## Pb3SnSeTe3 (P4/mmm), Sb substituting for Pb (next to 1 Se and 5 Te), 1 in 12
r2SCAN+rVV10 results
remark: doubtful
energy of substitution: 1.29 eV

## Ag6InSn (Pmm2), mercury-on-indium substitution (HgIn), 1-in-4 replacement
GGA-PBE results
energy of substitution: -0.02 eV

## PbCdSeTe (R3m), antimony-on-tellurium substitution (SbTe), 1-in-7 replacement
GGA-PBE results
energy of substitution: 1.24 eV

## ordered Mg0.25Zn0.75O (R-3m), fluorine-on-oxygen substitution (FO) (next to 6 Zn), 1-in-16 replacement
GGA-PBE results
energy of substitution: 0.39 eV

## Cs2PtH6 (Fm-3m), antimony-on-platinum substitution (SbPt), 1-in-4 replacement
GGA-PBEsol results
energy of substitution: 4.79 eV

## zinc-blende CdTe (F-43m), Bi substituting for Te, 1 in 16
GGA-PBEsol results
energy of substitution: 1.81 eV

## ordered W0.5Mo0.5O3 (Pm), fluorine-on-oxygen substitution (FO) (site 2 of 6), (001) biaxial strain ε∥ = +3% (ordered-cell indexing), 1 of 24 sublattice sites
LDA results
remark: doubtful: it includes the strain energy of another functional's geometry
energy of substitution: -0.81 eV

## NbSiAs (P4/nmm), zirconium-on-niobium substitution (ZrNb), 1-in-8 replacement
r²SCAN results
energy of substitution: -0.48 eV